compound & symmetry & method & remark & alloy formation enthalpy from the Fm$\bar{3}$m parent compounds MgO and ZnO [meV per atom] \\
\hline
cubic Mg$_3$ZnO$_4$ & Pm$\bar{3}$m & DFT-PBEsol & doubtful: it includes the strain energy of another functional's geometry & -7.242 \\
tetragonal MgZnO$_2$ & P4/mmm & DFT (LDA) & - & -12.92 \\
cubic MgZn$_3$O$_4$ & Pm$\bar{3}$m & hybrid DFT (HSE06) & doubtful: it includes the strain energy of another functional's geometry & -2.374 \\